wülfingite (Zn(OH)2) by an optimally tuned hybrid with spin-orbit coupling → calculated bandgap energy 6.94 eV
LiMgAu(311) surface (F-43m, No. 216) by DFT-r2SCAN (remark: perhaps lowered by a distortion) → surface energy σ 0.58 J m-2
Zr2Fe3Ni (Pmma), (001) surface by DFT-r2SCAN → surface energy σ 2.24 J m-2
Sc3Hf2Sn3(0001) surface (P63/mcm, No. 193) by DFT-r2SCAN (remark: on (0001), C next to Hf, H to Hf and Sc) → adsorption energy ΔE_ads of CH4 dissociated into neighboring fragments, calculated with r2SCAN -1.08 eV
Cs2MgTe2 (P-4m2, No. 115) by DFT-HSE06 → calculated bandgap energy 2.00 eV
MoTe2O7 (P21/c, No. 14) by DFT-r2SCAN → bulk elastic modulus 30 GPa
NaSr4GaAs2Te3 (P21/c, No. 14), neutral vacant Te site, Te-rich regime by r2SCAN+rVV10 → ΔEf 4.51 eV
B3AsO6 (P212121, No. 19) by DFT-HSE06 → calculated min. direct gap 6.86 eV
Ti5Os2O2 (P4/mmm, No. 123) by DFT-r2SCAN → bulk elastic modulus 226 GPa
Sn3I4Br2 (Fddd, No. 70) by r2SCAN+rVV10 → atomic volume 39.0 Å3/atom
Ti3Ru5B2 (P4/mbm), (110) surface by DFT-r2SCAN → vacuum work function 3.80 eV
KTa2S4(010) surface (Pmmn, No. 59) by DFT-r2SCAN → vacuum work function 0.95 eV
Ga2Ge2O7 (P21/c) by r2SCANh → calculated min. direct gap 3.99 eV, density 5.11 g/cc, decomposition energy (negative if stable) 59 meV per atom
Ag3VTe4 (P-43m), interstitial H by r2SCAN+rVV10, against HSE06's band edges → acceptor energy level EA measured from the top of the valence band 0.46 eV, trap depth of the deepest defect level, relative to the nearest band edge 0.46 eV, E_f(H_i⁺, EF = E_VBM) 1.65 eV
Na5In2Ga3O10 (I-4), interstitial H by a hydrogen-like model (on r2SCAN+rVV10's band mass) (remark: a hydrogen-like estimate) → ionisation energy of the defect's deepest level with respect to the nearer band edge (HSE06) 0.09 eV, depth of the hydrogen interstitial donor level below the conduction band edge, from HSE06 0.09 eV
Ce6UO12 (R-3, No. 148), elements: metals by DFT-r2SCAN → formation energy of the most stable exchange antisite pair 0.75 eV